Simulation summary

| compound | symmetry | functional | remark | formation energy [eV/atom] |
|---|---|---|---|---|
| Mg2CdZnTe4 | R3m | r2SCAN+SOC | doubtful: it includes the strain energy of another functional's geometry | -0.79 |